First-principles data

LAK on r²SCAN geometries predicts that a Ga atom (with a share of the trapped electrons; neighbours O at 1.94, 1.94, 1.96 and 2.03 Å; nearest metal Ga at 2.49 Å; 2.66 Å from the defect) at an O vacancy holding one H (charge -1; as H on metal; the missing O was bonded to 2 Ga and 1 Zn; nearest metals Ga at 1.9 Å, Zn at 2.1 Å, Ga at 2.7 Å, Ga at 3.1 Å and Zn at 3.4 Å) in InGaZnO$_4$ in the amorphous phase (remark: such values missed their lab check; a learned potential made the glass; it may ionize in a larger cell; metals trap two of the electrons, and in HSE06 such forms are almost never as stable as charge +1) has a ⁷¹Ga C_Q of -15.9 MHz and an asymmetry η$_Q$ of the quadrupole coupling tensor of 0.72.